Calculated properties

Task: estimate the HSE06 (relaxed in HSE06) result for interstitial H in loosely packed, low-density amorphous InGaZnO4 (5.53 g/cm³) (remark: a learned potential made the glass; not checked against measurements; some of its traps are shallow in r2SCAN, and may ionise in a larger cell).
Answer: site-to-site standard deviation of the energy difference between the OH configuration with two adjacent trapped electrons and the hydride configuration (q = -1) 0.32 eV

Task: estimate the r²SCAN on r²SCAN+rVV10 geometries result for a surface O atom (bonded to Si, and to Si of the adsorbate; 0.1 Å above the adsorbate-free surface's top heavy atom) beside the adsorbed product of the step O-SiH(NMe2)2* → O-SiH(NMeCH2)* + HNMe2 (earlier: SiH(NMe2)3 binds at O-H and loses NMe2 as HNMe2) on α-cristobalite SiO2(101) slab with single (Q3) silanols at a coverage of 4.9 nm⁻² (surface coverage 0.61 nm⁻²) (remark: the product may have lower forms).
Answer: ground-state partial charge on O from Bader analysis -1.63 e and Bader charge on O in the core-hole state, including the charge of the hole -0.91 e

Q: What does ωB97M-V//ωB97X-D3(BJ) give for the gas-phase dissociation Ge(NHMe)(NEtMe)⁺ → Ge(NEtMe) + NHMe⁺ (rearranged) (remark: not checked against measurements)?
A: The E_diss at 0 K is 1.77 eV.

Q: What does r²SCAN+rVV10 give for (3-aminopropyl)triethoxysilane adsorbed on Si(100)-(2×1), with one Cl on each dimer atom (undissociated, 0.42 molecules/nm²)?
A: The Bader net charge on the adsorbed molecule or its fragments is 0.05 e and the shift in the local vacuum level above the surface upon adsorption is -0.82 eV.

Q: What does PBEsol ΔSCF on r²SCAN+rVV10 geometries give for a Hf atom (in C6H18HfN3; bonded to 3 N, and to Ge of the surface) of the adsorbed product of the step Ge-H* + Hf(NMe2)4 → Ge-Hf(NMe2)3* + HNMe2 on Ge(100)-(2×1), with one H on each dimer atom (coverage 0.78 per nm²) (remark: not checked against measurements; the product may have lower forms; less sure, as electrons probably drifted into a level that the hole pulls down; less sure for a transition metal in a compound)?
A: The Hf 4f7/2 chemical shift ΔEB relative to Hf with 4 N nearest neighbours in Hf(NMe2)4 vapour is -0.15 eV.

Q: What does RPBE//r²SCAN+rVV10 give for the reaction Sn(acac)* + F* + Sn(acac)2(g) → Sn(acac)2* + SnF(acac)(g) at a top Sn atom (originally bonded to 6 F) on SnF4(001) (periodic surface cell, 1.65 nm² in area) (remark: not checked against measurements)?
A: The reaction energy of the ligand's uptake is -0.35 eV.

Task: estimate the HISS + transition-state theory with r²SCAN prefactors result for oxygen vacancy (V_O) in amorphous gallium zinc oxide with Ga:Zn = 2:1 (168-atom supercell, sample 1) (remark: a learned potential made the glass; not checked against measurements).
Answer: base-10 logarithm of the defect diffusivity in cm²/s at 100 °C in the +2 charge state -32.3, base-10 logarithm of the defect diffusivity in cm²/s at 200 °C in the +2 charge state -25.8, base-10 logarithm of the defect diffusivity in cm²/s at 300 °C in the +2 charge state -21.5 and base-10 logarithm of the defect diffusivity in cm²/s at 400 °C in the +2 charge state -18.5

Q: What does r²SCAN with HSE06 band edges give for interstitial Li in β-Si3N4 (P63/m) (with the pure elements as reservoirs) (remark: a lower state may be missing; not checked against measurements)?
A: The defect formation energy with EF halfway between the VBM and CBM is -0.12 eV and the most stable charge state with the Fermi level at midgap is 1 e.

Q: What does LAK on r²SCAN geometries give for a Ga atom (bonded to 5 O; 3.88 Å from the defect) at an O vacancy (charge +2; the missing O was bonded to 2 Ga and 2 Zn; nearest metals Ga at 2.2 Å, Ga at 2.4 Å, Zn at 2.5 Å, Zn at 2.7 Å and Ga at 3.0 Å) in amorphous Ga-Zn mixed oxide with a molar Ga-to-Zn ratio of 5:1 (remark: such values missed their lab check; a learned potential made the glass; includes a lasting rearrangement of the glass)?
A: The ⁷¹Ga quadrupole coupling constant (C_Q) is 4.5 MHz.

Task: estimate the ωB97M-V//ωB97X-D3(BJ) result for the gas-phase dissociative ionization e⁻ + InMe2(SiCl3) → InMe2⁺ + SiCl3 + 2 e⁻ (remark: not checked against measurements).
Answer: thermodynamic threshold (T = 0 K) 8.69 eV

Task: estimate the r²SCAN+rVV10 result for an O vacancy near the interface of amorphous SiO2 on monolayer MoS2 (a-SiO2, distance to interface 1: 1.8 Å, site coordination: 2 Si, EF = E_VBM(ML MoS2), reference: O2 molecule) (remark: one site in one model; includes a wider rearrangement of the stack; not converged with the cell's size; not checked against measurements).
Answer: defect formation energy in charge state +2 5.38 eV

Task: estimate the r²SCAN result for the prismatic stacking fault on (11-20) in CdS (P63mc) (with a shift of 1/2[1-101]) (remark: not checked against measurements).
Answer: planar fault energy 260 mJ/m²

Q: What does r²SCAN+rVV10 with HSE06 band edges give for a B_i center in zincblende InP (F-43m) (remark: a lower state may be missing)?
A: The maximum stable charge state is 3 e and the q_min (lowest stable charge state) is 0.00 e.

Task: estimate the r²SCAN+rVV10 on rescaled rev-vdW-DF2 geometries result for subsurface interstitial H under the W(110) surface (1.8 H atoms/nm², most stable site up to 2.15 Å deep) (remark: the same calculation in rev-vdW-DF2 missed its lab check on pure metals).
Answer: dissociative absorption energy of gaseous H2 per H atom (negative for exothermic uptake) 0.97 eV and ΔE vs. H(ads) 1.81 eV

Task: estimate the r²SCAN result for a regular Si-Si bond near the SiO2/strained-Si0.75Ge0.25(001) interface (lattice-matched in plane to Si) (1.6 Å into the Si0.75Ge0.25 from interface 1, total charge 0, reaction: among the atoms of Si-Si + H2O, a step that breaks Si-Si and O-H and forms Si-O, Si-H and Si-O) (remark: one path at one site in one model; a more direct path may be much lower; not checked against measurements).
Answer: transition-state energy relative to the isolated neutral site and gas-phase H2O 2.03 eV

Task: estimate the rev-vdW-DF2 result for a bilayer of MoSSe (S-Mo-Se from the bottom) in AbA CaC stacking (sites labeled bottom to top, uppercase for anions and lowercase for cations) (remark: not checked against measurements).
Answer: electrostatic potential difference (vacuum above minus vacuum below) 1438.0 mV, frequency of the shearing vibration between rigid layers 18.4 cm-1 and interlayer breathing mode frequency in the rigid-layer approximation 32.7 cm-1